TiSi3C4 in #115
functional: LDA
hole conductivity effective mass (directional harmonic mean): 0.671 mₑ

BiAgO2 in #99, P = 1.5 GPa
functional: r2SCAN
cell volume per atom: 15.0 Å³/atom

Zn3S2Se in #156
functional: Stillinger-Weber (force field)
cell volume per atom: 20.9 Å³/atom

rock-salt lithium iodide, P = 3 GPa
functional: r²SCAN+D3(BJ)
calculated Eg: 5.01 eV
lab value: LiI (Fm-3m) at ambient pressure: band gap = 5.9 eV